Calculated properties

aqueous Si–Si bond cleavage in SiH2F-SiH3 (a cluster model of silicon) by H2O with the assistance of H3PO4, with 3 extra explicit water molecules and 1 M etchant, via an associative route / ωB97M-V/C-PCM//B3LYP-D4 (remark: this method missed its lab check; the change with temperature is unreliable; the vibrations don't confirm a saddle) / log10 k (Eyring, per bond, k in s⁻¹, 80 °C, 1 M etchant): -5.2 / log10 k (Eyring, per bond, k in s⁻¹, 160 °C, 1 M etchant): -3.5
aqueous reaction in which the HO2⁻ anion oxidizes the silicon–germanium bond of the SiGe model cluster Si(GeH3)(OH)F-GeH3, 1 M etchant, +3 explicit H2O, multi-step oxidation / r2SCAN-D4/SMD//B3LYP-D4 (remark: this method missed its lab check; the change with temperature is unreliable; ωB97M-V's barriers for Ge and SiGe are far above those from measured etch rates) / log10 k (Eyring, per bond, k in s⁻¹, 80 °C, 1 M etchant): 6.7
Zr–N bond breaking by HF(aq) aided by H3O⁺(aq) at an oxidized zirconium nitride surface (cluster model: Zr(OH)3-NHZr(OH)3), reactants plus 3 explicit H2O, preformed etchant complex conc. 1 M, incoming group attaches to the metal first / ωB97M-V/C-PCM//B3LYP-D4 (remark: this method missed its lab check; the change with temperature is unreliable; the metal has fewer neighbors than in many solids, so may react far more easily than its film; the metal may hold too few waters; ωB97M-V's barriers on metals are below measured ones; forms with a further bridge, which can be much lower, were left out) / decadic logarithm of the Eyring–Polanyi rate per bond in s⁻¹ at 80 °C with the pre-formed etchant complex at 1 mol dm⁻³: 4.4
aqueous cleavage of the Si-H bond of Si-H on the dimer of a nine-atom cage cut from Si(100) and capped with H (a cluster model of silicon) by F⁻ with NH4⁺, associative reaction path, 1 M etchant as a preformed complex, 3 added explicit waters / PBE0-D3(BJ)/SMD//B3LYP-D4 (remark: this method missed its lab check; the change with temperature is unreliable) / decadic logarithm of the Eyring–Polanyi rate per bond in s⁻¹ at 80 °C with the pre-formed etchant complex at 1 mol dm⁻³: -5.6
the aqueous cleavage of the Si-Cl bond of Si(SiH3)3-Cl (a cluster model of silicon after a halogen's etch) by HF, 4 further explicit waters, etchant at 1 mol/L, associative path / LC-ωPBE-D3(BJ)/SMD//B3LYP-D4 (remark: this method missed its lab check; the change with temperature is unreliable) / log10 k (Eyring, per bond, k in s⁻¹, 80 °C, 1 M etchant): 4.3
the aqueous cleavage of the Ge-O bond of Ge(OH)3-OGe(OH)3 (a cluster model of GeO2) by water, 6 further explicit waters, in pure water, associative path / LC-ωPBE-D3(BJ)/SMD//B3LYP-D4 (remark: this method missed its lab check; the change with temperature is unreliable) / log10 k (Eyring, per bond, k in s⁻¹, 80 °C, pure water): 4.8 / log10 k (Eyring, per bond, k in s⁻¹, 160 °C, pure water): 4.0
the aqueous cleavage of the Si-O bond of Si(OH)2F-OSiH3 (a cluster model of SiO2) by H3PO4, 1 further explicit water, etchant at 1 mol/L, associative path / r2SCAN-D4/SMD//B3LYP-D4 (remark: this method missed its lab check; the change with temperature is unreliable) / log10 k (Eyring, per bond, k in s⁻¹, 80 °C, 1 M etchant): 3.7 / log10 k (Eyring, per bond, k in s⁻¹, 160 °C, 1 M etchant): 3.5
the aqueous cleavage of the Si-H bond of SiF3-H by water (helped by H3PO4), 3 further explicit waters, etchant at 1 mol/L, associative path / PBE0-D3(BJ)/SMD//B3LYP-D4 (remark: this method missed its lab check; the change with temperature is unreliable) / log10 k (Eyring, per bond, k in s⁻¹, 80 °C, 1 M etchant): 2.0 / log10 k (Eyring, per bond, k in s⁻¹, 160 °C, 1 M etchant): 2.4
aqueous cleavage of the Si-O bond of Si(OH)3-OPO(OH)2 (a cluster model of phosphosilicate glass) by two HF, associative reaction path, 1 M etchant as a preformed complex, 3 added explicit waters / ωB97M-V/C-PCM//B3LYP-D4 (remark: this method missed its lab check; the change with temperature is unreliable) / decadic logarithm of the Eyring–Polanyi rate per bond in s⁻¹ at 80 °C with the pre-formed etchant complex at 1 mol dm⁻³: 6.0
Si–Si bond scission by OH⁻ in water for the silicon model cluster SiH(SiH3)2–SiH3, no additional explicit H2O molecules, 1 mol/L etchant, associative route / DLPNO-CCSD(T)/CBS//B3LYP-D4 plus ωB97M-V/SMD solvation (remark: this method missed its lab check; the change with temperature is unreliable; with so few waters the barrier may be far off) / log10 k (Eyring, per bond, k in s⁻¹, 80 °C, 1 M etchant): 6.9
hydrolytic cleavage of the Si–O bond in aqueous Si(OH)3-OH, microsolvated by 4 additional waters, in pure water, associative channel / DLPNO-CCSD(T)/CBS//B3LYP-D4 plus ωB97M-V/SMD solvation (remark: this method missed its lab check; the change with temperature is unreliable) / log10 k (Eyring, per bond, k in s⁻¹, 80 °C, pure water): -3.4 / log10 k (Eyring, per bond, k in s⁻¹, 160 °C, pure water): -2.4
the aqueous cleavage of the Si-Si bond of Si(OH)3-Si(SiH3)2GeH3 (a cluster model of SiGe) by HF, 3 further explicit waters, etchant at 1 mol/L, associative path / LC-ωPBE-D3(BJ)/SMD//B3LYP-D4 (remark: this method missed its lab check; the change with temperature is unreliable) / log10 k (Eyring, per bond, k in s⁻¹, 80 °C, 1 M etchant): 1.0
Hf–O bond cleavage in Hf(OH)3-OHf(OH)3 (a cluster model of HfO2) by HF2⁻ in aqueous solution, 6 added explicit waters, c(etchant) = 1 mol/L, via initial addition of the new group to the metal / r2SCAN-D4/SMD//B3LYP-D4 (remark: this method missed its lab check; the change with temperature is unreliable; the metal has fewer neighbors than in many solids, so may react far more easily than its film; the metal may hold too few waters; ωB97M-V's barriers on metals are below measured ones; forms with a further bridge, which can be much lower, were left out) / log10 k (Eyring, per bond, k in s⁻¹, 80 °C, 1 M etchant): 5.1
hydrolysis of the Si–N bond in the silicon nitride cluster model SiF3-NHSiH3 by water in aqueous solution, 1 additional explicit water molecule(s), neat water, associative pathway / PBE0-D3(BJ)/SMD//B3LYP-D4 (remark: this method missed its lab check; the change with temperature is unreliable; ωB97M-V's Si-N barriers are far below those from measured etch rates) / log10 k (Eyring, per bond, k in s⁻¹, 80 °C, pure water): 3.2 / log10 k (Eyring, per bond, k in s⁻¹, 160 °C, pure water): 3.4
F⁻-mediated splitting of Si(OH)2F-GeH3 (SiGe model cluster) at its Si–Ge bond under aqueous conditions, with 3 extra explicit water molecules and 1 M etchant, via an associative route / ωB97M-V/C-PCM//B3LYP-D4 (remark: this method missed its lab check; the change with temperature is unreliable; ωB97M-V's barriers for Ge and SiGe are far above those from measured etch rates) / log10 k (Eyring, per bond, k in s⁻¹, 80 °C, 1 M etchant): 8.6
wet-etch step in which HBr in water breaks the Zn-S bond of the ZnS cluster model Zn(OH)(H2O)2-SH, 3 extra explicit H2O, [preassociated etchant] = 1 M, direct route, no adduct / LC-ωPBE-D3(BJ)/SMD//B3LYP-D4 (remark: this method missed its lab check; the change with temperature is unreliable; the metal has fewer neighbors than in many solids, so may react far more easily than its film; the metal may hold too few waters; ωB97M-V's barriers on metals are below measured ones) / decadic logarithm of the Eyring–Polanyi rate per bond in s⁻¹ at 80 °C with the pre-formed etchant complex at 1 mol dm⁻³: 2.9